First-principles data

When HfTiCo2Ge4 [P4mm] is calculated with PBEsol (remark: without LO-TO splitting), the highest zone-center phonon frequency is 316 cm-1.

We ran r2SCAN+D3(BJ)-ATM on Sn2HfO4 [P42/mbc, no. 135] (remark: without LO-TO splitting) and found that its highest zone-center phonon frequency is 665 cm-1.

When Sc3CuPd [P2/m, no. 10] is calculated with PET-OMat-S (machine-learned potential) (remark: without LO-TO splitting), the highest zone-center phonon frequency is 233 cm-1.

When Ti3TaTl2C2 [P3m1] is calculated with PBEsol (remark: without LO-TO splitting), the highest zone-center phonon frequency is 662 cm-1.

When rocksalt TlCl [Fm-3m, no. 225] (under biaxial strain of +2% in the (110) plane) is calculated with MS2 (remark: without LO-TO splitting), the highest zone-center phonon frequency is 74 cm-1. Experimentally, unstrained TlCl (CsCl type, Pm-3m) has a zone-centre TO phonon of 63.02 cm⁻¹.

When Fe2Pt3Ni2 [R3m, no. 160] is calculated with EAM (force field) (remark: without LO-TO splitting), the highest zone-center phonon frequency is 275 cm-1.

We ran PET-OMat-S (machine-learned potential) on Hf5ZrRh4 [P4/mmm, no. 123] (remark: without LO-TO splitting) and found that its highest zone-center phonon frequency is 179 cm-1.

When CoIrGeSi3 [R3m] is calculated with PBEsol (remark: without LO-TO splitting), the highest zone-center phonon frequency is 362 cm-1.

When Ta3Au5 [P4/mmm] is calculated with SevenNet-0 (machine-learned potential) (remark: without LO-TO splitting), the highest zone-center phonon frequency is 153 cm-1.

When W3Si4 [I4/mmm, no. 139] is calculated with PET-OMAD-S (machine-learned potential) (remark: without LO-TO splitting), the highest zone-center phonon frequency is 415 cm-1.

When MgZnGa [I4mm, no. 107] is calculated with PBEsol (remark: without LO-TO splitting), the highest zone-center phonon frequency is 253 cm-1.

We ran PET-MAD-S 1.6+D3(BJ) (machine-learned potential) on C7H10N2O2 [P-1, no. 2] (pressurized to 6 GPa) (remark: without LO-TO splitting) and found that its highest zone-center phonon frequency is 3277 cm-1.

We ran SOGGA on RbKNaP [P63mc] (remark: without LO-TO splitting) and found that its highest zone-center phonon frequency is 179 cm-1.

When PtNi6Au [P4/mmm] is calculated with PET-OMat-S (machine-learned potential) (remark: without LO-TO splitting), the highest zone-center phonon frequency is 251 cm-1.

When TlSbF6 [R-3, no. 148] is calculated with SevenNet-l3i5 (machine-learned potential) (remark: without LO-TO splitting), the highest zone-center phonon frequency is 605 cm-1.

When SrZn6 [P4/mmm, no. 123] is calculated with PET-OMat-S (machine-learned potential) (remark: without LO-TO splitting), the highest zone-center phonon frequency is 180 cm-1.